{"compound": "BaGeN2", "space_group": "Cmce", "system": "at T = 600 K", "method": "r²SCAN", "frequency ω at which the normalized cumulative κL of 100 nm grains reaches 50% [cm-1]": 70, "frequency ω at which the normalized cumulative κL of 100 nm grains reaches 90% [cm-1]": 631}
{"compound": "chalcopyrite ZnSiSb2", "system": "at T = 600 K", "method": "r2SCAN+rVV10", "frequency ω at which the normalized cumulative κL of 100 nm grains reaches 50% [cm-1]": 54, "frequency ω at which the normalized cumulative κL of 100 nm grains reaches 90% [cm-1]": 107}
{"compound": "cesium silver zirconium telluride Cs2Ag2ZrTe4", "space_group": "C222", "system": "at T = 300 K", "method": "r2SCAN+rVV10", "frequency ω at which the normalized cumulative κL of 100 nm grains reaches 50% [cm-1]": 27, "frequency ω at which the normalized cumulative κL of 100 nm grains reaches 90% [cm-1]": 60}
{"compound": "Ce4O4S3", "space_group": "Pbam", "system": "at 300 K", "method": "r²SCAN", "frequency ω at which the normalized cumulative κL of 100 nm grains reaches 50% [cm-1]": 56, "frequency ω at which the normalized cumulative κL of 100 nm grains reaches 90% [cm-1]": 165}
{"compound": "scheelite holmium vanadate", "system": "at T = 600 K", "method": "r²SCAN", "frequency ω at which the normalized cumulative κL of 100 nm grains reaches 50% [cm-1]": 80, "frequency ω at which the normalized cumulative κL of 100 nm grains reaches 90% [cm-1]": 351}
{"compound": "monoclinic dysprosium orthoniobate", "system": "at T = 300 K", "method": "r²SCAN", "frequency ω at which the normalized cumulative κL of 100 nm grains reaches 50% [cm-1]": 86, "frequency ω at which the normalized cumulative κL of 100 nm grains reaches 90% [cm-1]": 363}
{"compound": "barium cobalt oxide BaCoO2", "space_group": "P3_121", "system": "at T = 300 K", "method": "r2SCAN+U", "frequency ω at which the normalized cumulative κL of 100 nm grains reaches 50% [cm-1]": 46, "frequency ω at which the normalized cumulative κL of 100 nm grains reaches 90% [cm-1]": 142}
{"compound": "SrAl2Te2Se2", "space_group": "Cccm", "system": "at T = 300 K", "method": "r2SCAN+rVV10", "frequency ω at which the normalized cumulative κL of 100 nm grains reaches 50% [cm-1]": 45, "frequency ω at which the normalized cumulative κL of 100 nm grains reaches 90% [cm-1]": 336}